Computed values

| Crystal | Symmetry | Case | Functional | Result | lab value |
|---|---|---|---|---|---|
| Tm4Nb2O11 | P1, No. 1 | - | PBE | ρ 8.28 g/cc; decomposition energy ΔEd (compound minus competing phases) 52 meV/atom | - |
| Mn2WN4 | Fd-3m, No. 227 | - | r2SCAN | ρ 7.76 g/cc; E_coh 5.26 eV/atom; D(EF) 0.331 per eV per atom | - |
| VCo3B6 | Amm2 | - | r2SCAN | ρ 6.40 g/cc; decomposition energy ΔEd (compound minus competing phases) 107 meV/atom; E_coh 5.91 eV/atom; D(EF) 0.40 per eV per atom | - |
| RbCrCl3 | P3_121, No. 152 | - | PBE+U | ρ 3.01 g/cc | - |
| BaLaCuNiO5 | P4/mmm, No. 123 | - | r2SCAN | ρ 6.80 g/cc; decomposition energy ΔEd (compound minus competing phases) 72 meV/atom; E_coh 5.34 eV/atom; D(EF) 0.15 per eV per atom | - |
| Ce2Ni2Cd | P4/mbm | - | PBE | ρ 8.19 g/cc; decomposition energy ΔEd (compound minus competing phases) -52 meV/atom; E_coh 4.17 eV/atom; D(EF) 1.82 per eV per atom | - |
| silver(II,III) oxide (Ag3O4) | Fm-3m, No. 225 | - | r2SCAN | ρ 5.64 g/cc; decomposition energy ΔEd (compound minus competing phases) 183 meV/atom; E_coh 2.81 eV/atom; D(EF) 0.61 per eV per atom | - |
| MnU2O6 | Immm, No. 71 | - | r²SCAN+U | ρ 9.31 g/cc | - |
| uranium disilicide (USi2) | I4_1/amd, No. 141 | - | PBE | ρ 9.02 g/cc; E_coh 5.47 eV/atom; D(EF) 1.20 per eV per atom | density 8.98 g/cm³ (α (θ), tetragonal) |
| MnBe2 | Fd-3m | no spin | r2SCAN | ρ 4.91 g/cc; E_coh 3.70 eV/atom; D(EF) 0.75 per eV per atom | MnBe2 (P63/mmc): density 4.494 g/cm³ (X-ray density) |
| Ra7O4I6 | C2/m, No. 12 | - | r²SCAN+rVV10 | ρ 6.41 g/cc; decomposition energy ΔEd (compound minus competing phases) 93 meV/atom; E_coh 4.20 eV/atom | - |
| Na2BaHgP2 | Pmc2_1, No. 26 | - | r²SCAN+rVV10 | ρ 4.88 g/cc; E_coh 2.73 eV/atom | - |
| Rb2LiMoCl6 | Fm-3m, No. 225 | - | r²SCAN+U+rVV10 | ρ 3.25 g/cc; decomposition energy ΔEd (compound minus competing phases) -20 meV/atom | - |
| Ca6Sb3As | R-3c, No. 167 | - | r²SCAN+rVV10 | ρ 3.66 g/cc; decomposition energy ΔEd (compound minus competing phases) 57 meV/atom; E_coh 3.68 eV/atom | - |
| V7O3 | C2/m, No. 12 | - | r2SCAN | ρ 6.09 g/cc; decomposition energy ΔEd (compound minus competing phases) -21 meV/atom; E_coh 5.51 eV/atom; D(EF) 0.24 per eV per atom | - |
| NaTl2 | P6/mmm, No. 191 | - | r2SCAN | ρ 8.40 g/cc; E_coh 1.85 eV/atom; D(EF) 0.51 per eV per atom | - |